With HSE, we obtain for Si2N2O (space group Cmc21) a calculated bandgap of 6.6 eV. Calculations on Sr2PdZn (space group R3m) with HSE yield a calculated bandgap of 0.0 eV. With GFN1-xTB (tight binding), we obtain for Cu8Ag (space group I4/mmm) a lowest zone-center optical phonon frequency (negative if imaginary) of 73.33 cm⁻¹. Calculations on Mo2IrNi (space group Pmmm) with HSE yield a N(E) within ~0.2 eV of E_F of 0.466 states/eV per atom and an average electron speed at the Fermi level of 5.481 10⁵ m/s. With PET-OMAD-S (machine-learned potential), we obtain for GaAl2BN4 (space group I-42m) (-1% biaxial strain in the (001) plane) a V/N of 9 Å3/atom. Calculations on ScZrRuPt (space group F-43m) with BLYP yield a N(E) within ~0.2 eV of E_F of 0.778 states/eV per atom and an average electron speed at the Fermi level of 4.362 10⁵ m/s. With MS0, we obtain for Sb2AsP9 (space group P1) a N(E) within ~0.4 eV of E_F of 0.171 states/eV per atom. Calculations on Ti4IrAg (space group P4/mmm) with PET-OMat-S (machine-learned potential) yield a lowest zone-center optical phonon frequency (negative if imaginary) of 81.98 cm⁻¹. With vdW-DF-cx, we obtain for ZrRhPtIn (space group I-4m2) (remark: doubtful: it includes the strain energy of another functional's geometry) an E_form of -0.8 eV/atom. In the lab, Ag2CO3 (monoclinic, P21/m) at ambient pressure shows a band gap of 2.5 eV. With HSE, we obtain for Ag2CO3 (space group P21/m) (7.5 GPa) a calculated bandgap of 2.1 eV. With PET-OMAD-S (machine-learned potential), we obtain for In4AuSb5 (space group Imm2) a V/N of 33 Å3/atom. Calculations on K2MgSnS4 (space group I-42m) with MACE-MPA-0 (machine-learned potential) yield a V/N of 26 Å3/atom. Calculations on VPd3Au2 (space group Cmmm) with GGA-PBEsol (remark: not the ground state; without LO-TO splitting) yield a highest-frequency Γ mode without LO–TO splitting of 221 cm⁻¹. With r²SCAN, we obtain for Sn6SSe4Te (space group P3m1) (remark: without LO-TO splitting) a highest-frequency Γ mode without LO–TO splitting of 207 cm⁻¹. With LAK, we obtain for Cd2Hg2SSe2Te (space group C2) (remark: doubtful: it includes the strain energy of another functional's geometry) an E_form of -0.4 eV/atom. Calculations on PbSi2Ge2 (space group Cm) with HSE (remark: doubtful) yield a calculated bandgap of 0.2 eV. With GGA-PBEsol, we obtain for HfZrPt2Ga4 (space group Amm2) an E_form of -0.8 eV/atom. With r²SCAN, we obtain for TaAu (space group P4/mmm) a ρ_ph(300 K) in the ab plane of 10.74 μΩ·cm, a ρ_c (phonon-limited, 300 K) of 17.88 μΩ·cm, a λ of 0.447 and a conduction-electron mean free path at 300 K of 7.317 nm. With LDA, we obtain for VIr3 (space group Pm-3m) a N(E) within ~0.2 eV of E_F of 0.554 states/eV per atom and an average electron speed at the Fermi level of 4.796 10⁵ m/s. With GGA-PBEsol, we obtain for LaAlSe2 (space group P21) (remark: without LO-TO splitting) a highest-frequency Γ mode without LO–TO splitting of 317 cm⁻¹. Calculations on In2AlP2As (space group Cm) with optB86b-vdW yield a calculated bandgap of 0.8 eV. With PET-OMat-S (machine-learned potential), we obtain for Ge2BiSbTe5 (space group Cm) a V/N of 33 Å3/atom. With HSE, we obtain for Ni2AlSi2 (space group P-3m1) a bulk elastic modulus of 169 GPa. Calculations on TaNbCo2Si2 (space group P-4m2) (+1.5% biaxial strain in the (001) plane) with GGA-PBEsol (remark: doubtful) yield a static k value of 32.